1. L12 Pt3Zr, (111) slab: the study of adsorption in the RPA (on RPBE's orbitals and structures) energy of CO on one atom less that at its best other site, in the RPA -0.04 eV, energy of H on one atom less that at its best other site, in the RPA 0.23 eV
2. orthorhombic RhSb (Pnma), (001) slab, sites: 2: the study of adsorption in the RPA (on RPBE's orbitals and structures) energy of CO on one atom less that at its best other site, in the RPA -0.49 eV